First-principles data

[HSE06 on r²SCAN geometries] amorphous Ga-Zn oxide (Ga:Zn = 1:1), Zn atom (bonded to 4 O; 3.53 Å from the defect) at an O vacancy (charge 0; the missing O was bonded to 2 Ga and 1 Zn; nearest metals Ga at 1.4 Å, Zn at 1.8 Å, Ga at 2.1 Å, Ga at 3.3 Å and Zn at 3.3 Å) (remark: such values missed their lab check; a learned potential made the glass): quadrupole coupling C_Q of ⁶⁷Zn = -25.3 MHz
[r²SCAN+rVV10//rev-vdW-DF2] SiCl3* → SiCl2* + Cl* on the Si-terminated NbSi2(10-12) surface (remark: not checked against measurements): reaction energy (each species adsorbed separately) = -0.50 eV
[r²SCAN-D4//ωB97X-D3(BJ)] EI fragmentation Co(CO)2(NO)(OH2) + e⁻ → [H2O]⁺ + Co(CO)2(NO) + 2e⁻ (gas phase) (remark: not checked against measurements): thermochemical threshold energy at 0 K = 12.96 eV
[r²SCAN+rVV10] Si(100)-(2×1):Cl with Cl–Si–Si–Cl dimers, O atom (in O4Ru; bonded to Ru, and to 2 Si of the surface; O-Ru 2.17 Å, O-surface Si 1.67 to 1.68 Å; one of 2 alike) of reacted RuO4 (split into Ru (on Si) and 4 × O (on Si)), areal coverage of 0.85 per square nanometer (remark: other products may be lower): height above the adsorbate-free surface's top heavy atom = -2.2 Å
[DD-RSH-CAM] B-tantalum pentoxide (space group C2/c, monoclinic), Rh_{Ta} (remark: the carriers may be the host's own; a charge may not be stable): highest stable charge = 3 e
[ωB97M-V/SMD//B3LYP-D4] peracetic acid oxidation of the Si-H bond of Si(OH)2F-H in water, extra explicit H2O: 3, etchant: 1 mol/L, reaction type: multistep oxidation (remark: this method missed its lab check; probably too high, as this functional overestimates saddles with a long O-O bond): gas-phase electronic part of the Gibbs energy barrier at 25 °C = 36.8 kJ/mol, continuum solvation part of the Gibbs energy barrier at 25 °C = -6.2 kJ/mol, zero-point part of the Gibbs energy barrier at 25 °C = 7.8 kJ/mol, thermal enthalpy part of the Gibbs energy barrier at 25 °C = -5.0 kJ/mol, entropic (-TΔS) part of the Gibbs energy barrier at 25 °C = 61.4 kJ/mol
[r2SCAN] TiSi2 (titanium disilicide) (space group Fddd, orthorhombic), C54 structure, axes b < a < c, in compression along [001], other stresses relaxed (remark: not checked against measurements; in r2SCAN an instability sets in before the peak): ideal compressive strength (first peak of the true stress) = 85.3 GPa, engineering compressive strain at the peak stress = 16.6 %, ratio of the ideal strength to the Young's modulus = 0.203
[r²SCAN on r²SCAN+rVV10 geometries] clean a-Al2O3 slab, surface O atom (bonded to 2 Al; 3.7 Å below the adsorbate-free surface's top heavy atom) beside reacted HF (split into F (on Al) and H (on O)), areal coverage of 0.90 per square nanometer (remark: one small patch, and a learned potential made the glass; other products may be lower): Bader charge of O (ground state) = -1.63 e, Bader charge of O (with the core hole, counting its charge) = -0.90 e
[PBE0-D3(BJ)/SMD//B3LYP-D4] the aqueous cleavage of the Si-N bond of Si(NH2)2F-NHSiH3 (a cluster model of silicon nitride) by water (helped by NH3), 3 further explicit waters, etchant at 1 mol/L, associative path (remark: this method missed its lab check; in ωB97M-V/SMD it lies below a neighboring minimum, so is no barrier from that side): Gibbs energy of the second transition state relative to the separated reactants (H transfer, 25 °C) = 14.4 kJ/mol, Gibbs energy of the third transition state relative to the separated reactants (H transfer, 25 °C) = -10.8 kJ/mol
[transition-state theory on HSE06-D3(BJ)//r²SCAN+rVV10] hydroxylated m-ZrO2(-111) slab carrying 4.5 bridging OH per nm², reaction O-[C3H9Si]* + MoO2Cl2 → O-MoO2Cl* + [C3H9Si]Cl at a full inhibitor layer of (dimethylamino)trimethylsilane (bound by SiMe3(NMe2) + H* → SiC3H9* + C2H7N; 3.0 per nm²), less one molecule per cell,, 1.33 nm² supercell, gas pressure 10 Pa (remark: not checked against measurements; with estimated vibrations): log10 of the rate constant of the reaction from the adsorbed state in s⁻¹ (400 °C) = 0.7
[DD-PBE0 on HSE06 geometries] wurtzite gallium nitride, B_{Ga}–V_{Ga}, charge -1, spin 1, about C1 symmetry, nucleus: N with 3 Ga at 1.92 to 1.93 Å, 3.63 Å from the atom with the most spin: isotropic ¹⁴N hyperfine coupling a = 17.0 MHz, axial ¹⁴N hyperfine coupling b (A∥ = a + 2b) = 18.5 MHz, quadrupole coupling eQVzz/h of ¹⁴N = 3.80 MHz, net spin on the atom (in its Voronoi cell) = 0.804 electrons
[r²SCAN+rVV10] Hf0.5Zr0.5O2 (polar orthorhombic Pca2₁) doped with Sc on 6.25% of the cation sublattice and charge-balanced by vacancies on 1.56% of O sites, (111) film, ε_xx = ε_yy = -1%, single SQS cell (Hf15Zr15Sc2O63): effective coordination number of O = 3.4, mean bond length of O = 2.128 Å
[HSE06] Ti_In + H near the interface of amorphous HfO2 on amorphous In2O3, 3.0 angstroms inside the In2O3 (amorphous) from interface 1 (remark: one site in one model; the glass itself may hold the carrier; this method missed its lab check): transition level above valence band of amorphous In2O3 (+4/+2) = 1.30 eV
[r2SCAN] InGaZnO4 (space group P2/m), Y on Ga's site, with its cations ordered, in its lowest form at each charge (remark: not checked against measurements): lowest principal value of the elastic dipole (positive if it expands the crystal) (charge 0) = 11.8 eV, middle principal value of the elastic dipole (positive if it expands the crystal) (charge 0) = 14.5 eV, highest principal value of the elastic dipole (positive if it expands the crystal) (charge 0) = 16.2 eV
[DD-PBE0 on HSE06 geometries] zinc blende gallium arsenide (space group F-43m, cubic), P_{Ga}, charge +1, spin 1/2, about C3v symmetry, nucleus: Ga with 4 As at 2.45 to 2.46 Å, 6.16 Å from the atom with the most spin, mean of 6 alike: net spin on the atom (in its Voronoi cell) = 0.008 electrons
[PBE0-D3(BJ)//ωB97X-D3(BJ)] gas-phase reaction MoOF4 + HOSiH2OSiH2OH → MoO(OSiH2OSiH2OH)F3 + HF, path: proton relay through the neighboring OH; second reactant: a molecular model of a pair of neighbouring silanols; surface modeled: silica (remark: not checked against measurements; the direct proton transfer may be lower): activation enthalpy at 298 K (from separated reactants, singlet path) = -13.1 kJ/mol
[HSE06 (relaxed in HSE06)] O-site vacancy in amorphous quaternary In–Ga–Zn–O, In:Ga:Zn = 1:3:2, 168-atom model no. 1, E_F = E_CBM, chemical potential from ½O2 (remark: a learned potential made the glass; not checked against measurements; corrected for the glass's own relaxation): formation energy at the most stable site (charge +2) = 2.64 eV
[HSE06] near-interface oxygen vacancy in a-SiO2/a-InGaZnO4, structural model 2, at a depth of 5.2 Å in amorphous InGaZnO4 from interface 1, with 1 Ga, 1 In and 2 Zn nearest neighbors, E_F = E_VBM of a-InGaZnO4, relative to molecular O2 (remark: one site in one model; a nearby site is lower; a lower state of another sort isn't counted; not converged with the cell's size; a lower structure may be missing; not checked against measurements): formation energy (charge +2) = -1.55 eV
[rev-vdW-DF2] conversion of adsorbed RhHCl2 and adsorbed hydrogen into adsorbed RhCl2 and adsorbed H2 on Rh(111) (remark: this method missed its lab check; only an estimate, as no saddle converged): activation barrier from the separately adsorbed reactants = 0.46 eV
[r²SCAN+rVV10] free-standing (110)-cut membrane of rutile-structured SnO2 (P42/mnm) comprising 4 cationic layers, (2×1) surface cell, 2 × (O → NH) substitution per face per 43 Å² (remark: not checked against measurements; sensitive to the arrangement of H): magnitude of the difference between its faces' vacuum levels = 0.00 eV, change in ionisation energy from the bare film (from the bulk band edge, mean of both faces) = -1.67 eV
[r²SCAN+rVV10] one Cr atom on free-standing monolayer graphene with a single C vacancy at 6% biaxial stretching, at its landing site (remark: this method missed its lab check): distance from the sheet's mid-plane = 0.85 Å
[transition-state theory on r²SCAN+rVV10] normal-density SiO2 continuous random network generated by bond switching, reaction Si-O + NH3 → Si-NH2 + H-O of one molecule with one Si-O bond, one site chosen for a low-lying TS, d(Si–O) = 1.63 Å, ∠Si–O–Si = 131°, 4 O on the attacked Si, 2 Si on the leaving O (remark: not checked against measurements; the glass is a bond-switching model; no tunnelling or back reaction): log10 of the prefactor in s⁻¹ (including the zero-point term, 900 °C) = 12.7
[ωB97X-D3(BJ)] gas-phase H2 oxidative addition at (acac)Ir(COD) forming (acac)IrH2(COD), acac: acetylacetonate, cod: 1,5-cyclooctadiene: H-H distance (broken bond, in the product) = 2.05 Å, H-H Mayer bond order (broken bond, in the product) = 0.03, Ir-H distance (shorter new bond in the product) = 1.57 Å, Ir-H Mayer bond order (shorter new bond in the product) = 0.88, Ir-H distance (longer new bond in the product) = 1.60 Å, Ir-H Mayer bond order (longer new bond in the product) = 0.90
[harmonic transition-state theory on RPBE//rev-vdW-DF2] the reaction RuCl4* + SiH3* → RuCl3* + SiH3Cl* on Ru(0001) (remark: only an estimate, as no saddle converged; a reactant or product has no intact minimum; further bonds break past the saddle): log10 of the forward rate constant in s⁻¹ (200 °C, per site at unit coverages) = 1.4, log10 of the forward rate constant in s⁻¹ (300 °C, per site at unit coverages) = 3.4, log10 of the forward rate constant in s⁻¹ (400 °C, per site at unit coverages) = 4.9